When Cs8S2TeSe in C2/m is calculated with DFT-LDA (remark: doubtful: it includes the strain energy of another functional's geometry), the E$_{form}$ is -1.11 eV atom⁻¹.
When a monoclinic Ag$_4$Cu$_3$(001) slab in C2/m (7.5 Å film) is calculated with HISS (remark: doubtful), the density of states N(E) averaged over approximately E$_F$ ± 0.2 eV is 0.206 states/eV per atom.
When a monoclinic Sr$_3$Mg$_2$Al$_4$(010) slab in C2/m (9.6 Å film) is calculated with HSE (remark: doubtful: it includes the strain energy of another functional's geometry), the surface energy is 0.71 J m-2.
We ran vdW-DF3-opt1 on a trigonal PdAuNiSn$_2$(11-20) slab in P3m1 (8.7 Å film) and found that its workfunction is 4.74 eV.